{"compound": "monoclinic ZrO2", "space_group": "P2_1/c", "system": "pair made of O-site F and O-site Cl, charge -1, spin 1/2, on the O site with 3 Zr at a mean 2.09 Å and the O site with 3 Zr at a mean 2.09 Å, about C1 symmetry, nucleus: Zr with 6 O at 2.09 to 2.37 Å and 1 Cl at 2.49 Å, with the most spin", "method": "r2SCAN on HSE06 geometries", "remark": "hardly checked against measurements for such a metal; this charge is never the stable one; much of the isotropic part may be the PAW potential's error; the isotropic part is numerically unsure by about 3 MHz; the orbital term is left out, and may be large; the isotropic part lacks core polarization; in a test radical the isotropic part was over 25% off the all-electron value", "isotropic ⁹¹Zr hyperfine coupling a [MHz]": 38.2}